amorphous phase of In-Ga-Zn-O with 2:1:3 cation stoichiometry, O atom (bonded to 2 In and 2 Zn; to 1 In and 3 Zn without the defect; 2.80 Å from the defect) at interstitial H (charge -1; as H on metal; nearest metals Zn at 1.7 Å, Zn at 1.7 Å, Zn at 2.6 Å, Zn at 2.7 Å and Zn at 3.0 Å) | LAK on r²SCAN geometries (remark: such values missed their lab check; a learned potential made the glass; usually not the lowest form at this charge; includes a lasting rearrangement of the glass) | electric quadrupole coupling constant C_Q of the O-17 nucleus: 1.37 MHz
amorphous phase of In-Ga-Zn-O with 3:1:2 cation stoichiometry, O atom (bonded to 3 In and 1 Ga; 3.21 Å from the defect) at an O vacancy holding one H (charge +1; as H on metal; the missing O was bonded to 1 In and 2 Zn; nearest metals Zn at 1.9 Å, Zn at 2.0 Å, In at 2.1 Å, In at 3.3 Å and Ga at 3.4 Å) | LAK on r²SCAN geometries (remark: such values missed their lab check; a learned potential made the glass) | electric quadrupole coupling constant C_Q of the O-17 nucleus: 2.45 MHz
In-Ga-O in the amorphous phase (In:Ga at. ratio 3:1), O atom (bonded to 1 In and 2 Ga; 2.79 Å from the defect) at interstitial H (charge -1; as H on metal; nearest metals Ga at 1.6 Å, In at 2.4 Å, In at 3.1 Å, In at 3.3 Å and Ga at 3.6 Å) | HSE06 on r²SCAN geometries (remark: such values missed their lab check; a learned potential made the glass; usually not the lowest form at this charge; includes a lasting rearrangement of the glass; the sign means little, as η is near 1) | electric quadrupole coupling constant C_Q of the O-17 nucleus: -5.04 MHz
amorphous phase of In-Ga-Zn-O with 3:1:1 cation stoichiometry, O atom (bonded to 1 In, 1 Ga and 1 Zn at 1.87 to 2.13 Å), quenched structure 7, no defects | r²SCAN with semicore states (remark: such values missed their lab check; a learned potential made the glass) | electric quadrupole coupling constant C_Q of the O-17 nucleus: 4.28 MHz